Relaxed structures from a DFT study of Na at the Σ5 (210)[001] symmetric tilt grain boundary in bcc Mo

They can include metastable forms and reference structures, such as a clean host or a free molecule. Learned potentials proposed many of the starting structures, and made any amorphous part.

A periodic cell (Mo145Na), relaxed in r2SCAN with the first 21 atoms held:
146
Lattice="12.6031 0 0 0 7.0453 0 0 0 26.1918" pbc="T T T"
Mo 9.452 1.679 0
Mo 4.401 1.765 0.131
Mo 6.965 1.769 0.29
Mo 2.405 4.184 1.033
Mo 5.536 4.225 1.046
Mo 8.645 4.182 1.039
Mo 11.814 4.15 1.012
Mo 0.781 6.439 1.406
Mo 10.29 6.401 1.434
Mo 7.126 6.347 1.508
Mo 3.927 6.376 1.476
Mo 11.779 6.347 24.684
Mo 2.375 6.376 24.716
Mo 5.52 6.439 24.786
Mo 8.614 6.401 24.758
Mo 0.765 4.225 25.146
Mo 3.897 4.184 25.158
Mo 7.091 4.15 25.18
Mo 10.26 4.182 25.152
Mo 11.94 1.769 25.902
Mo 1.901 1.765 26.061
Mo 11.821 1.419 2.271
Mo 2.429 1.407 2.362
Mo 5.533 1.388 2.482
Mo 8.663 1.395 2.452
Mo 0.813 3.526 3.026
Mo 10.242 3.527 3.04
Mo 3.979 3.535 3.065
Mo 7.096 3.531 3.091
Mo 2.382 5.665 3.691
Mo 5.533 5.656 3.738
Mo 8.684 5.656 3.721
Mo 11.835 5.669 3.658
Mo 0.802 0.694 4.395
Mo 3.951 0.7 4.448
Mo 10.265 0.695 4.426
Mo 7.107 0.697 4.465
Mo 2.377 2.834 5.124
Mo 11.829 2.832 5.1
Mo 5.531 2.838 5.193
Mo 8.678 2.833 5.173
Mo 0.803 4.94 5.803
Mo 3.957 4.941 5.836
Mo 10.254 4.934 5.818
Mo 7.107 4.948 5.865
Mo 2.379 0.004 6.519
Mo 11.828 0.003 6.499
Mo 5.531 0.001 6.574
Mo 8.683 7.044 6.558
Mo 0.801 2.108 7.212
Mo 3.954 2.113 7.268
Mo 7.104 2.119 7.278
Mo 10.252 2.108 7.252
Mo 2.379 4.218 7.907
Mo 11.829 4.217 7.891
Mo 5.532 4.222 7.968
Mo 8.678 4.22 7.95
Mo 0.801 6.362 8.615
Mo 10.255 6.353 8.635
Mo 3.956 6.358 8.652
Mo 7.104 6.365 8.707
Mo 11.837 1.389 9.345
Mo 2.367 1.39 9.357
Mo 5.508 1.394 9.417
Mo 8.697 1.393 9.398
Mo 0.792 3.522 9.987
Mo 3.921 3.529 10.035
Mo 10.278 3.525 10.018
Mo 7.103 3.531 10.076
Mo 2.346 5.659 10.625
Mo 11.847 5.662 10.614
Mo 8.816 5.612 10.715
Mo 5.389 5.605 10.755
Mo 0.808 0.713 11.58
Mo 3.969 0.665 11.613
Mo 10.24 0.669 11.591
Na 7.093 0.562 11.97
Mo 11.844 2.837 12.041
Mo 2.336 2.854 12.046
Mo 8.734 2.928 12.069
Mo 5.473 2.955 12.084
Mo 0.738 5.276 12.786
Mo 10.822 5.295 13.022
Mo 3.223 5.33 13.069
Mo 5.7 5.209 13.346
Mo 8.339 5.176 13.271
Mo 3.958 2.844 14.142
Mo 10.209 2.843 14.139
Mo 0.784 2.896 14.11
Mo 7.076 2.809 14.172
Mo 2.306 0.624 14.522
Mo 11.849 0.611 14.505
Mo 5.442 0.695 14.695
Mo 8.718 0.684 14.689
Mo 0.778 5.62 15.362
Mo 3.945 5.65 15.537
Mo 10.191 5.641 15.501
Mo 7.074 5.701 15.564
Mo 2.36 3.521 16.137
Mo 11.791 3.519 16.131
Mo 5.514 3.535 16.19
Mo 8.627 3.533 16.182
Mo 0.769 1.377 16.761
Mo 3.925 1.393 16.826
Mo 10.217 1.388 16.808
Mo 7.071 1.406 16.872
Mo 2.34 6.355 17.521
Mo 11.805 6.353 17.509
Mo 5.499 6.35 17.579
Mo 8.647 6.348 17.571
Mo 0.773 4.218 18.21
Mo 10.226 4.216 18.248
Mo 3.921 4.217 18.27
Mo 7.072 4.22 18.301
Mo 2.344 2.116 18.926
Mo 11.8 2.113 18.919
Mo 5.494 2.111 18.966
Mo 8.646 2.11 18.957
Mo 0.772 0.003 19.609
Mo 10.223 0.003 19.64
Mo 3.918 0.005 19.662
Mo 7.069 0.003 19.696
Mo 2.346 4.945 20.349
Mo 11.801 4.944 20.334
Mo 5.497 4.937 20.39
Mo 8.649 4.938 20.379
Mo 0.769 2.837 20.995
Mo 10.222 2.834 21.029
Mo 3.916 2.834 21.058
Mo 7.068 2.834 21.091
Mo 2.35 0.698 21.747
Mo 11.799 0.695 21.731
Mo 5.495 0.697 21.793
Mo 8.637 0.694 21.776
Mo 0.772 5.655 22.449
Mo 3.921 5.665 22.496
Mo 7.069 5.67 22.535
Mo 10.221 5.658 22.473
Mo 2.328 3.536 23.124
Mo 11.812 3.529 23.104
Mo 5.489 3.526 23.169
Mo 8.663 3.528 23.154
Mo 0.766 1.387 23.709
Mo 10.241 1.396 23.743
Mo 3.869 1.407 23.823
Mo 7.08 1.422 23.92

A periodic cell (Mo145Na), relaxed in r2SCAN with the first 21 atoms held:
146
Lattice="12.6031 0 0 0 7.0453 0 0 0 26.1918" pbc="T T T"
Mo 9.452 1.679 0
Mo 4.401 1.765 0.131
Mo 6.965 1.769 0.29
Mo 2.405 4.184 1.033
Mo 5.536 4.225 1.046
Mo 8.645 4.182 1.039
Mo 11.814 4.15 1.012
Mo 0.781 6.439 1.406
Mo 10.29 6.401 1.434
Mo 7.126 6.347 1.508
Mo 3.927 6.376 1.476
Mo 11.779 6.347 24.684
Mo 2.375 6.376 24.716
Mo 5.52 6.439 24.786
Mo 8.614 6.401 24.758
Mo 0.765 4.225 25.146
Mo 3.897 4.184 25.158
Mo 7.091 4.15 25.18
Mo 10.26 4.182 25.152
Mo 11.94 1.769 25.902
Mo 1.901 1.765 26.061
Mo 11.823 1.418 2.27
Mo 2.429 1.411 2.372
Mo 8.665 1.392 2.444
Mo 5.53 1.389 2.482
Mo 0.815 3.53 3.028
Mo 10.244 3.525 3.037
Mo 3.974 3.54 3.073
Mo 7.093 3.527 3.083
Mo 2.38 5.667 3.7
Mo 5.526 5.657 3.738
Mo 8.683 5.655 3.711
Mo 11.838 5.668 3.658
Mo 0.805 0.7 4.409
Mo 3.946 0.7 4.448
Mo 10.268 0.689 4.413
Mo 7.103 0.699 4.463
Mo 2.377 2.835 5.146
Mo 11.833 2.831 5.101
Mo 5.52 2.839 5.193
Mo 8.678 2.834 5.15
Mo 0.806 4.935 5.809
Mo 7.097 4.943 5.847
Mo 10.257 4.94 5.81
Mo 3.948 4.949 5.855
Mo 2.373 0.001 6.543
Mo 8.677 0.003 6.533
Mo 11.837 0.002 6.5
Mo 5.516 0.002 6.572
Mo 0.803 2.11 7.245
Mo 10.254 2.106 7.218
Mo 3.943 2.12 7.27
Mo 7.095 2.112 7.273
Mo 2.377 4.22 7.939
Mo 8.676 4.219 7.918
Mo 11.832 4.215 7.891
Mo 5.519 4.224 7.967
Mo 0.799 6.354 8.629
Mo 10.25 6.362 8.62
Mo 3.945 6.366 8.702
Mo 7.094 6.36 8.658
Mo 11.818 1.389 9.345
Mo 2.353 1.391 9.391
Mo 5.539 1.397 9.416
Mo 8.682 1.39 9.365
Mo 0.765 3.525 10.014
Mo 7.121 3.529 10.037
Mo 10.249 3.522 9.991
Mo 3.94 3.53 10.07
Mo 8.7 5.661 10.633
Mo 11.803 5.66 10.609
Mo 2.233 5.61 10.713
Mo 5.66 5.609 10.75
Mo 0.804 0.676 11.586
Mo 7.072 0.666 11.616
Mo 10.242 0.713 11.587
Na 3.944 0.565 11.965
Mo 8.699 2.847 12.049
Mo 11.795 2.844 12.043
Mo 2.306 2.936 12.066
Mo 5.566 2.956 12.083
Mo 10.29 5.273 12.79
Mo 0.198 5.326 13.019
Mo 7.796 5.315 13.071
Mo 2.674 5.183 13.279
Mo 5.315 5.214 13.335
Mo 7.064 2.843 14.146
Mo 0.814 2.854 14.133
Mo 10.235 2.896 14.113
Mo 3.947 2.814 14.169
Mo 8.71 0.624 14.525
Mo 11.77 0.616 14.508
Mo 2.299 0.692 14.68
Mo 5.577 0.694 14.696
Mo 10.231 5.62 15.366
Mo 0.819 5.647 15.501
Mo 7.067 5.648 15.536
Mo 3.942 5.704 15.561
Mo 8.649 3.519 16.147
Mo 11.819 3.522 16.13
Mo 2.381 3.538 16.174
Mo 5.495 3.537 16.192
Mo 0.786 1.393 16.8
Mo 7.083 1.392 16.831
Mo 10.233 1.377 16.768
Mo 3.936 1.409 16.866
Mo 8.666 6.353 17.53
Mo 11.803 6.356 17.51
Mo 2.359 6.353 17.561
Mo 5.512 6.351 17.579
Mo 0.779 4.218 18.242
Mo 10.232 4.219 18.218
Mo 3.938 4.223 18.292
Mo 7.089 4.217 18.279
Mo 2.356 2.114 18.946
Mo 8.657 2.114 18.938
Mo 11.8 2.116 18.917
Mo 5.512 2.112 18.968
Mo 0.773 0.006 19.63
Mo 10.224 0.002 19.619
Mo 3.937 0.005 19.679
Mo 7.087 0.006 19.678
Mo 11.8 4.946 20.334
Mo 2.355 4.944 20.366
Mo 5.512 4.938 20.39
Mo 8.656 4.94 20.362
Mo 0.771 2.837 21.012
Mo 10.224 2.836 21.011
Mo 3.929 2.836 21.069
Mo 7.081 2.834 21.08
Mo 11.797 0.697 21.731
Mo 2.357 0.698 21.757
Mo 5.508 0.697 21.794
Mo 8.645 0.695 21.766
Mo 0.775 5.656 22.458
Mo 3.931 5.665 22.505
Mo 7.078 5.672 22.526
Mo 10.224 5.657 22.465
Mo 2.33 3.534 23.132
Mo 8.667 3.531 23.145
Mo 11.814 3.53 23.104
Mo 5.496 3.527 23.167
Mo 0.769 1.386 23.714
Mo 10.242 1.396 23.737
Mo 3.874 1.407 23.828
Mo 7.087 1.423 23.916

A periodic cell (Mo145Na), relaxed in r2SCAN with the first 21 atoms held:
146
Lattice="12.6031 0 0 0 7.0453 0 0 0 26.1918" pbc="T T T"
Mo 9.452 1.679 0
Mo 4.401 1.765 0.131
Mo 6.965 1.769 0.29
Mo 2.405 4.184 1.033
Mo 5.536 4.225 1.046
Mo 8.645 4.182 1.039
Mo 11.814 4.15 1.012
Mo 0.781 6.439 1.406
Mo 10.29 6.401 1.434
Mo 7.126 6.347 1.508
Mo 3.927 6.376 1.476
Mo 11.779 6.347 24.684
Mo 2.375 6.376 24.716
Mo 5.52 6.439 24.786
Mo 8.614 6.401 24.758
Mo 0.765 4.225 25.146
Mo 3.897 4.184 25.158
Mo 7.091 4.15 25.18
Mo 10.26 4.182 25.152
Mo 11.94 1.769 25.902
Mo 1.901 1.765 26.061
Mo 11.816 1.424 2.281
Mo 2.425 1.407 2.361
Mo 5.534 1.387 2.474
Mo 8.668 1.395 2.453
Mo 0.81 3.528 3.027
Mo 3.976 3.533 3.062
Mo 7.1 3.528 3.084
Mo 10.245 3.535 3.051
Mo 2.376 5.665 3.688
Mo 5.535 5.657 3.727
Mo 8.689 5.658 3.724
Mo 11.833 5.671 3.668
Mo 0.798 0.7 4.407
Mo 3.947 0.694 4.431
Mo 10.268 0.696 4.43
Mo 7.113 0.7 4.464
Mo 2.373 2.833 5.12
Mo 11.829 2.835 5.123
Mo 5.533 2.84 5.169
Mo 8.689 2.835 5.177
Mo 0.797 4.936 5.807
Mo 3.954 4.948 5.827
Mo 7.116 4.943 5.848
Mo 10.262 4.943 5.838
Mo 2.368 0.004 6.515
Mo 5.537 0.006 6.546
Mo 11.831 0.002 6.521
Mo 8.696 7.044 6.567
Mo 0.796 2.111 7.241
Mo 3.952 2.11 7.23
Mo 7.115 2.114 7.277
Mo 10.26 2.118 7.26
Mo 2.374 4.217 7.897
Mo 5.537 4.22 7.931
Mo 11.828 4.221 7.923
Mo 8.691 4.222 7.963
Mo 0.801 6.354 8.624
Mo 3.955 6.366 8.63
Mo 7.115 6.361 8.662
Mo 10.259 6.363 8.69
Mo 2.384 1.391 9.351
Mo 5.523 1.393 9.377
Mo 8.665 1.393 9.414
Mo 11.848 1.39 9.375
Mo 0.825 3.527 10.008
Mo 3.942 3.526 9.999
Mo 7.08 3.531 10.043
Mo 10.259 3.528 10.061
Mo 2.393 5.663 10.61
Mo 5.498 5.659 10.643
Mo 11.959 5.616 10.69
Mo 8.553 5.6 10.764
Mo 0.797 0.679 11.573
Mo 3.971 0.713 11.598
Mo 7.129 0.667 11.623
Na 10.242 0.565 11.963
Mo 2.39 2.84 12.043
Mo 5.488 2.869 12.055
Mo 11.892 2.917 12.055
Mo 8.633 2.965 12.087
Mo 3.832 5.285 12.808
Mo 1.295 5.308 12.989
Mo 6.312 5.362 13.098
Mo 11.416 5.158 13.227
Mo 8.792 5.224 13.364
Mo 0.759 2.854 14.131
Mo 3.937 2.905 14.116
Mo 7.102 2.851 14.143
Mo 10.217 2.811 14.169
Mo 2.39 0.609 14.507
Mo 5.449 0.639 14.537
Mo 8.581 0.7 14.689
Mo 11.87 0.684 14.676
Mo 3.933 5.623 15.383
Mo 0.732 5.642 15.479
Mo 7.081 5.653 15.555
Mo 10.216 5.703 15.552
Mo 2.338 3.521 16.135
Mo 5.507 3.519 16.154
Mo 8.655 3.539 16.189
Mo 11.774 3.535 16.168
Mo 0.764 1.389 16.793
Mo 3.917 1.379 16.78
Mo 7.067 1.395 16.836
Mo 10.217 1.408 16.856
Mo 2.351 6.353 17.513
Mo 5.484 6.355 17.541
Mo 8.641 6.354 17.573
Mo 11.797 6.352 17.555
Mo 0.774 4.218 18.236
Mo 3.921 4.218 18.233
Mo 7.062 4.217 18.286
Mo 10.217 4.223 18.279
Mo 2.351 2.115 18.924
Mo 5.489 2.115 18.945
Mo 11.797 2.112 18.939
Mo 8.635 2.112 18.96
Mo 0.78 0.006 19.626
Mo 3.922 0.003 19.636
Mo 7.055 0.007 19.681
Mo 10.212 0.003 19.663
Mo 2.352 4.944 20.346
Mo 5.491 4.939 20.374
Mo 8.637 4.941 20.381
Mo 11.799 4.944 20.353
Mo 0.774 2.838 21.01
Mo 3.918 2.835 21.037
Mo 10.213 2.838 21.043
Mo 7.059 2.835 21.082
Mo 2.355 0.698 21.747
Mo 11.795 0.696 21.74
Mo 5.491 0.698 21.783
Mo 8.628 0.695 21.778
Mo 0.774 5.657 22.456
Mo 3.922 5.664 22.486
Mo 7.062 5.672 22.528
Mo 10.216 5.658 22.484
Mo 2.328 3.538 23.123
Mo 11.812 3.528 23.112
Mo 5.487 3.53 23.159
Mo 8.659 3.529 23.154
Mo 0.768 1.387 23.713
Mo 10.238 1.397 23.746
Mo 3.87 1.408 23.818
Mo 7.078 1.423 23.917

A periodic cell (Mo145Na), relaxed in r2SCAN with the first 21 atoms held:
146
Lattice="12.6031 0 0 0 7.0453 0 0 0 26.1918" pbc="T T T"
Mo 9.452 1.679 0
Mo 4.401 1.765 0.131
Mo 6.965 1.769 0.29
Mo 2.405 4.184 1.033
Mo 5.536 4.225 1.046
Mo 8.645 4.182 1.039
Mo 11.814 4.15 1.012
Mo 0.781 6.439 1.406
Mo 10.29 6.401 1.434
Mo 7.126 6.347 1.508
Mo 3.927 6.376 1.476
Mo 11.779 6.347 24.684
Mo 2.375 6.376 24.716
Mo 5.52 6.439 24.786
Mo 8.614 6.401 24.758
Mo 0.765 4.225 25.146
Mo 3.897 4.184 25.158
Mo 7.091 4.15 25.18
Mo 10.26 4.182 25.152
Mo 11.94 1.769 25.902
Mo 1.901 1.765 26.061
Mo 11.82 1.415 2.275
Mo 2.43 1.404 2.369
Mo 8.665 1.387 2.449
Mo 5.532 1.381 2.478
Mo 0.814 3.521 3.025
Mo 10.242 3.521 3.038
Mo 3.977 3.528 3.066
Mo 7.095 3.523 3.088
Mo 8.683 5.649 3.721
Mo 2.382 5.656 3.693
Mo 5.53 5.651 3.742
Mo 11.837 5.659 3.659
Mo 0.803 0.684 4.399
Mo 10.266 0.686 4.424
Mo 3.95 0.691 4.452
Mo 7.106 0.688 4.46
Mo 2.377 2.821 5.137
Mo 11.833 2.82 5.107
Mo 5.529 2.829 5.19
Mo 8.679 2.824 5.163
Mo 0.805 4.924 5.809
Mo 3.955 4.927 5.839
Mo 10.256 4.922 5.816
Mo 7.105 4.936 5.858
Mo 2.379 7.028 6.525
Mo 11.832 7.03 6.5
Mo 5.527 7.037 6.584
Mo 8.68 7.036 6.556
Mo 0.801 2.086 7.221
Mo 3.948 2.098 7.276
Mo 7.102 2.104 7.27
Mo 10.257 2.096 7.252
Mo 2.376 4.196 7.918
Mo 8.681 4.21 7.942
Mo 11.832 4.197 7.885
Mo 5.527 4.209 7.978
Mo 0.803 6.339 8.626
Mo 10.243 6.342 8.631
Mo 3.964 6.338 8.659
Mo 7.101 6.35 8.681
Mo 11.805 1.378 9.34
Mo 2.398 1.368 9.367
Mo 5.537 1.367 9.434
Mo 8.661 1.382 9.387
Mo 0.788 3.46 10
Mo 3.938 3.516 10.046
Mo 7.107 3.518 10.047
Mo 10.268 3.522 10.02
Mo 2.37 5.592 10.627
Mo 11.806 5.627 10.575
Mo 8.707 5.651 10.708
Mo 5.533 5.623 10.828
Mo 3.974 0.651 11.635
Mo 10.207 0.702 11.591
Mo 7.072 0.62 11.682
Na 0.805 0.581 11.949
Mo 11.776 2.851 12.05
Mo 2.414 2.868 12.053
Mo 5.526 2.911 12.078
Mo 8.691 2.899 12.057
Mo 0.609 4.999 12.723
Mo 10.651 5.354 12.941
Mo 3.105 5.333 13.096
Mo 8.167 5.319 13.218
Mo 5.594 5.301 13.398
Mo 0.822 2.833 14.133
Mo 3.971 2.871 14.14
Mo 7.068 2.859 14.143
Mo 10.205 2.899 14.122
Mo 11.781 0.645 14.619
Mo 5.524 0.721 14.616
Mo 8.665 0.69 14.558
Mo 2.392 0.681 14.665
Mo 0.8 5.676 15.323
Mo 10.175 5.658 15.464
Mo 3.942 5.674 15.557
Mo 7.072 5.678 15.586
Mo 11.803 3.55 16.125
Mo 2.37 3.55 16.15
Mo 5.507 3.54 16.194
Mo 8.635 3.53 16.166
Mo 0.774 1.395 16.791
Mo 3.923 1.413 16.841
Mo 7.076 1.413 16.847
Mo 10.231 1.404 16.798
Mo 2.338 6.363 17.539
Mo 8.658 6.365 17.55
Mo 11.807 6.361 17.511
Mo 5.502 6.367 17.575
Mo 0.773 4.238 18.202
Mo 10.226 4.23 18.236
Mo 3.927 4.231 18.279
Mo 7.078 4.226 18.3
Mo 2.349 2.125 18.932
Mo 8.649 2.118 18.946
Mo 11.797 2.124 18.915
Mo 5.501 2.118 18.969
Mo 0.773 0.01 19.616
Mo 10.223 0.012 19.631
Mo 3.922 0.014 19.668
Mo 7.076 0.012 19.689
Mo 11.8 4.952 20.335
Mo 5.502 4.945 20.389
Mo 8.651 4.945 20.37
Mo 2.349 4.952 20.355
Mo 0.769 2.847 21
Mo 10.221 2.842 21.022
Mo 3.921 2.841 21.061
Mo 7.072 2.839 21.084
Mo 11.798 0.703 21.728
Mo 2.351 0.704 21.75
Mo 5.5 0.701 21.795
Mo 8.639 0.699 21.772
Mo 0.772 5.661 22.452
Mo 3.924 5.669 22.499
Mo 7.071 5.672 22.531
Mo 10.223 5.662 22.47
Mo 2.327 3.539 23.126
Mo 8.664 3.533 23.15
Mo 11.813 3.533 23.104
Mo 5.492 3.53 23.168
Mo 0.766 1.39 23.711
Mo 10.242 1.399 23.74
Mo 3.869 1.411 23.824
Mo 7.083 1.423 23.914

A periodic cell (Mo145Na), relaxed in r2SCAN with the first 21 atoms held:
146
Lattice="12.6031 0 0 0 7.0453 0 0 0 26.1918" pbc="T T T"
Mo 9.452 1.679 0
Mo 4.401 1.765 0.131
Mo 6.965 1.769 0.29
Mo 2.405 4.184 1.033
Mo 5.536 4.225 1.046
Mo 8.645 4.182 1.039
Mo 11.814 4.15 1.012
Mo 0.781 6.439 1.406
Mo 10.29 6.401 1.434
Mo 7.126 6.347 1.508
Mo 3.927 6.376 1.476
Mo 11.779 6.347 24.684
Mo 2.375 6.376 24.716
Mo 5.52 6.439 24.786
Mo 8.614 6.401 24.758
Mo 0.765 4.225 25.146
Mo 3.897 4.184 25.158
Mo 7.091 4.15 25.18
Mo 10.26 4.182 25.152
Mo 11.94 1.769 25.902
Mo 1.901 1.765 26.061
Mo 11.815 1.42 2.276
Mo 2.426 1.407 2.368
Mo 5.532 1.385 2.481
Mo 8.661 1.392 2.452
Mo 0.81 3.524 3.026
Mo 10.24 3.526 3.044
Mo 3.975 3.531 3.066
Mo 7.095 3.527 3.09
Mo 2.376 5.661 3.69
Mo 5.528 5.654 3.741
Mo 8.679 5.654 3.727
Mo 11.831 5.666 3.663
Mo 0.796 0.691 4.397
Mo 3.945 0.693 4.444
Mo 10.26 0.69 4.425
Mo 7.104 0.692 4.465
Mo 2.372 2.832 5.129
Mo 11.825 2.828 5.107
Mo 5.526 2.833 5.19
Mo 8.674 2.829 5.176
Mo 0.796 4.935 5.811
Mo 3.951 4.937 5.84
Mo 10.249 4.933 5.825
Mo 7.101 4.94 5.865
Mo 2.37 7.043 6.519
Mo 11.818 7.043 6.508
Mo 5.526 7.043 6.575
Mo 8.677 7.04 6.576
Mo 0.791 2.098 7.224
Mo 10.246 2.104 7.25
Mo 3.943 2.104 7.26
Mo 7.094 2.105 7.282
Mo 2.366 4.206 7.912
Mo 11.818 4.207 7.896
Mo 5.521 4.21 7.969
Mo 8.672 4.209 7.972
Mo 0.782 6.347 8.633
Mo 3.947 6.349 8.658
Mo 7.103 6.348 8.7
Mo 10.24 6.341 8.654
Mo 11.81 1.401 9.343
Mo 2.36 1.385 9.359
Mo 5.523 1.379 9.411
Mo 8.673 1.378 9.418
Mo 0.782 3.513 9.997
Mo 3.917 3.508 10.033
Mo 10.254 3.526 10.036
Mo 7.08 3.513 10.069
Mo 2.361 5.643 10.625
Mo 11.839 5.664 10.602
Mo 5.459 5.633 10.753
Mo 8.667 5.639 10.799
Mo 0.783 0.697 11.589
Mo 3.97 0.662 11.641
Mo 10.194 0.688 11.562
Mo 7.088 0.59 11.707
Mo 2.352 2.83 12.044
Mo 11.835 2.76 12.046
Mo 5.481 2.878 12.07
Mo 8.682 2.866 12.076
Mo 0.896 5.239 12.762
Mo 3.372 5.316 13.014
Na 10.937 5.297 13.06
Mo 5.87 5.293 13.275
Mo 8.381 5.237 13.404
Mo 7.083 2.825 14.147
Mo 10.206 2.764 14.134
Mo 0.779 2.903 14.101
Mo 3.973 2.875 14.131
Mo 2.353 0.622 14.502
Mo 5.484 0.679 14.58
Mo 8.677 0.696 14.605
Mo 11.859 0.682 14.603
Mo 0.807 5.648 15.359
Mo 3.982 5.651 15.504
Mo 7.08 5.655 15.584
Mo 10.201 5.669 15.559
Mo 2.374 3.522 16.128
Mo 11.796 3.543 16.131
Mo 5.525 3.516 16.179
Mo 8.651 3.523 16.184
Mo 0.777 1.389 16.753
Mo 3.928 1.391 16.812
Mo 7.087 1.397 16.843
Mo 10.24 1.412 16.827
Mo 2.354 6.357 17.508
Mo 11.815 6.355 17.515
Mo 5.507 6.354 17.559
Mo 8.671 6.356 17.552
Mo 0.785 4.222 18.202
Mo 3.933 4.218 18.257
Mo 7.083 4.211 18.296
Mo 10.236 4.219 18.263
Mo 2.358 2.117 18.917
Mo 11.807 2.116 18.92
Mo 5.502 2.109 18.955
Mo 8.652 2.105 18.957
Mo 0.784 0.006 19.601
Mo 10.231 0.004 19.647
Mo 3.928 0.005 19.651
Mo 7.072 0.003 19.691
Mo 2.355 4.947 20.342
Mo 11.808 4.947 20.337
Mo 5.501 4.937 20.381
Mo 8.653 4.941 20.371
Mo 0.779 2.841 20.996
Mo 3.924 2.834 21.049
Mo 10.226 2.836 21.033
Mo 7.072 2.834 21.087
Mo 2.358 0.699 21.744
Mo 11.804 0.698 21.73
Mo 5.502 0.696 21.787
Mo 8.641 0.693 21.777
Mo 0.779 5.659 22.448
Mo 3.927 5.665 22.491
Mo 7.073 5.668 22.533
Mo 10.226 5.658 22.476
Mo 2.331 3.538 23.12
Mo 11.816 3.53 23.105
Mo 5.491 3.527 23.163
Mo 8.665 3.529 23.151
Mo 0.771 1.389 23.71
Mo 10.245 1.397 23.742
Mo 3.872 1.408 23.82
Mo 7.08 1.42 23.917

A periodic cell (Mo145Na), relaxed in r2SCAN with the first 21 atoms held:
146
Lattice="12.6031 0 0 0 7.0453 0 0 0 26.1918" pbc="T T T"
Mo 9.452 1.679 0
Mo 4.401 1.765 0.131
Mo 6.965 1.769 0.29
Mo 2.405 4.184 1.033
Mo 5.536 4.225 1.046
Mo 8.645 4.182 1.039
Mo 11.814 4.15 1.012
Mo 0.781 6.439 1.406
Mo 10.29 6.401 1.434
Mo 7.126 6.347 1.508
Mo 3.927 6.376 1.476
Mo 11.779 6.347 24.684
Mo 2.375 6.376 24.716
Mo 5.52 6.439 24.786
Mo 8.614 6.401 24.758
Mo 0.765 4.225 25.146
Mo 3.897 4.184 25.158
Mo 7.091 4.15 25.18
Mo 10.26 4.182 25.152
Mo 11.94 1.769 25.902
Mo 1.901 1.765 26.061
Mo 11.819 1.42 2.277
Mo 2.433 1.411 2.368
Mo 5.534 1.389 2.482
Mo 8.663 1.393 2.452
Mo 0.815 3.528 3.026
Mo 10.244 3.527 3.042
Mo 3.979 3.537 3.069
Mo 7.097 3.53 3.09
Mo 2.382 5.668 3.694
Mo 5.534 5.659 3.744
Mo 8.686 5.656 3.724
Mo 11.839 5.668 3.659
Mo 0.804 0.697 4.397
Mo 3.952 0.7 4.445
Mo 10.269 0.692 4.423
Mo 7.109 0.698 4.465
Mo 2.38 2.837 5.13
Mo 11.832 2.836 5.107
Mo 5.533 2.842 5.195
Mo 8.681 2.834 5.171
Mo 0.806 4.941 5.811
Mo 3.958 4.947 5.842
Mo 10.257 4.937 5.821
Mo 7.108 4.947 5.864
Mo 2.383 0.006 6.527
Mo 11.832 0.004 6.501
Mo 5.531 0.007 6.59
Mo 8.684 0.003 6.561
Mo 0.804 2.107 7.225
Mo 10.257 2.109 7.246
Mo 3.954 2.117 7.263
Mo 7.109 2.115 7.282
Mo 2.384 4.219 7.912
Mo 11.837 4.214 7.898
Mo 5.535 4.222 7.989
Mo 8.685 4.218 7.953
Mo 0.816 6.357 8.632
Mo 10.256 6.355 8.643
Mo 3.961 6.355 8.668
Mo 7.102 6.358 8.696
Mo 11.836 1.397 9.348
Mo 2.385 1.414 9.353
Mo 5.525 1.39 9.436
Mo 8.677 1.39 9.394
Mo 0.798 3.525 9.999
Mo 10.274 3.516 10.021
Mo 3.937 3.543 10.051
Mo 7.117 3.523 10.069
Mo 2.348 5.674 10.615
Mo 11.828 5.656 10.614
Mo 8.737 5.648 10.717
Mo 5.547 5.65 10.831
Mo 0.813 0.707 11.581
Mo 3.996 0.693 11.578
Mo 10.227 0.673 11.623
Mo 7.094 0.615 11.702
Mo 11.826 2.825 12.043
Mo 2.344 2.773 12.05
Mo 5.509 2.898 12.085
Mo 8.708 2.872 12.064
Mo 0.586 5.246 12.763
Mo 10.69 5.287 12.963
Na 3.138 5.312 13.1
Mo 8.183 5.293 13.215
Mo 5.689 5.245 13.434
Mo 3.957 2.771 14.14
Mo 0.795 2.891 14.108
Mo 10.196 2.873 14.129
Mo 7.077 2.827 14.15
Mo 11.808 0.607 14.488
Mo 2.305 0.694 14.615
Mo 5.491 0.708 14.61
Mo 8.678 0.671 14.566
Mo 0.761 5.648 15.366
Mo 10.167 5.644 15.466
Mo 3.952 5.674 15.58
Mo 7.077 5.653 15.575
Mo 2.36 3.54 16.143
Mo 11.785 3.521 16.123
Mo 5.497 3.524 16.194
Mo 8.627 3.514 16.17
Mo 0.772 1.387 16.758
Mo 3.914 1.413 16.84
Mo 7.067 1.394 16.843
Mo 10.225 1.387 16.796
Mo 2.34 6.353 17.525
Mo 8.649 6.354 17.548
Mo 11.803 6.356 17.494
Mo 5.487 6.355 17.56
Mo 0.769 4.22 18.206
Mo 10.222 4.216 18.236
Mo 3.919 4.217 18.282
Mo 7.071 4.212 18.293
Mo 2.345 2.116 18.929
Mo 8.645 2.108 18.945
Mo 11.792 2.113 18.91
Mo 5.495 2.105 18.967
Mo 0.769 0.005 19.603
Mo 10.22 0.002 19.63
Mo 3.917 0.005 19.665
Mo 7.072 0.004 19.691
Mo 11.796 4.946 20.328
Mo 2.345 4.946 20.351
Mo 5.498 4.94 20.381
Mo 8.649 4.937 20.369
Mo 0.765 2.839 20.998
Mo 10.22 2.834 21.021
Mo 3.919 2.834 21.061
Mo 7.069 2.835 21.086
Mo 2.349 0.699 21.747
Mo 11.796 0.697 21.727
Mo 5.496 0.695 21.794
Mo 8.636 0.693 21.768
Mo 0.769 5.658 22.449
Mo 3.921 5.665 22.497
Mo 7.069 5.669 22.534
Mo 10.22 5.658 22.468
Mo 2.326 3.535 23.124
Mo 8.663 3.527 23.149
Mo 11.812 3.53 23.101
Mo 5.489 3.527 23.165
Mo 0.766 1.387 23.71
Mo 10.241 1.395 23.74
Mo 3.868 1.408 23.823
Mo 7.081 1.421 23.916
